Computed values

Calculations on monoclinic KBaAsS3 in P2_1/c with r²SCAN+rVV10 yield a mean electron mass of 1.90 m_e.

Calculations on tetragonal Sc5Ir4Ag in P4/mmm with r2SCAN yield a unscreened plasma energy of free electrons of 3.68 eV, a least unscreened plasma energy over polarisations of 3.53 eV, a lowest plasmon of 12.23 eV, a plasmonic quality −ε1/ε2 at 633 nm of 0.70, a sunlight absorbed by an opaque piece of 39 % and a daylight through a 10 nm film of 41 %.